Within ωB97M-V//r²SCAN+rVV10, the reaction Si3H8(g) + H* → SiH3* + Si2H6(g) (exchange with a surface group; the molecule's Si atom gives one of its own H atoms to the leaving group, and takes the surface's) at a surface Si atom on Si(001)-(2×1):H at an in-plane strain of −1.5% (cell cross-section 2.29 nm² parallel to the surface) (remark: not checked against measurements) is found to have an adsorption energy before reaction (negative if bound) of -0.59 eV, a reaction energy (from the separated reactants to the separated products) of -0.27 eV, a reaction energy (from the separated reactants to the adsorbed products, before desorption) of -0.68 eV and a desorption energy of the gaseous product of 0.41 eV.